Computed values

Mo4CoNi3Ge4 (Pm) was studied in PBEsol, where its formation energy equals -0.24 eV/atom.
TiNbSi$_{4}$ (C2/m) was studied in MS-PBEl (remark: doubtful: it includes the strain energy of another functional's geometry), where its formation energy equals -0.41 eV/atom.
Ti$_{4}$CuNiAl$_{6}$ (P-3m1) was studied in PBEsol, where its formation energy equals -0.44 eV/atom.
Within LDA, Pb4Sn4Se2Te3S3 (Pm) (remark: doubtful: it includes the strain energy of another functional's geometry) is found to have a formation energy of -0.40 eV/atom.
beta′-MoO$_{3}$ was studied in r2SCAN+rVV10 (remark: doubtful: it includes the strain energy of another functional's geometry), where its formation energy equals -2.09 eV/atom. Experiment gives MoO3 (orthorhombic, Pnma) a formation enthalpy of -745 kJ/mol, or -1.93 eV/atom (298 K).
Within PBEsol, W$_{5}$Sn (Cmmm) is found to have a formation energy of 0.30 eV/atom.
Ti$_{3}$Ir (Immm) was studied in HSE06 (remark: doubtful: it includes the strain energy of another functional's geometry), where its formation energy equals -0.64 eV/atom.
MnTiF$_{6}$ (Fm-3m) was studied in r2SCAN, where its formation energy equals -3.42 eV/atom.
Ca2SiTeSe3 (Amm2) was studied in HSE06 (remark: doubtful: it includes the strain energy of another functional's geometry), where its formation energy equals -1.20 eV/atom.
In6N3PAs2 (P31m) was studied in SevenNet-l3i5 (machine-learned potential), where its formation energy equals 0.10 eV/atom.
Within r2SCAN, La$_{4}$ZrTi$_{3}$Si$_{4}$ (I-42m) is found to have a formation energy of -0.62 eV/atom.
BaZrPd$_{2}$Sb$_{2}$ (P-3m1) was studied in PET-OMAD-S (machine-learned potential), where its formation energy equals -0.92 eV/atom.
Within SevenNet-0 (machine-learned potential), Ca$_{2}$RhN$_{2}$ (I4/mmm) is found to have a formation energy of -0.63 eV/atom.
A sheet of InGaSe3 (C2/m) (1 layer) was studied in PBEsol+D3(BJ) (remark: doubtful: it includes the strain energy of another functional's geometry), where its formation energy equals -0.34 eV/atom.
Hf$_{2}$TaIr$_{5}$ (Pbam) was studied in r2SCAN, where its formation energy equals -0.86 eV/atom.
Within rVV10, CuAs$_{7}$PS$_{7}$Br (P2$_{1}$/c) is found to have a formation energy of -0.26 eV/atom.
Within PET-OMat-S+D3(BJ) (machine-learned potential), Ba$_{2}$CaAlGaP$_{4}$ (Cm) is found to have a formation energy of -0.95 eV/atom.
Within SevenNet-l3i5 (machine-learned potential), Co$_{4}$InSn$_{4}$Pb$_{3}$ (Amm2) is found to have a formation energy of 0.03 eV/atom.
Within PBEsol, Fe$_{2}$SN$_{3}$ (Pm) is found to have a formation energy of -0.03 eV/atom.
KIrF6 (R-3m) was studied in r2SCAN+rVV10, where its formation energy equals -2.15 eV/atom.
Cd$_{3}$ZnSTe$_{2}$Se (Pm) was studied in vdW-DF-cx (remark: doubtful: it includes the strain energy of another functional's geometry), where its formation energy equals -0.41 eV/atom.
Within LDA, TiNb$_{2}$Mo$_{6}$ (P-31m) (remark: doubtful: it includes the strain energy of another functional's geometry) is found to have a formation energy of -0.09 eV/atom.
Within HSE06, Hf$_{2}$CSe (P6$_{3}$/mmc) (remark: doubtful: it includes the strain energy of another functional's geometry) is found to have a formation energy of -1.31 eV/atom.
IrRhZnGa (F-43m) was studied in PET-OMat-S (machine-learned potential), where its formation energy equals -0.47 eV/atom.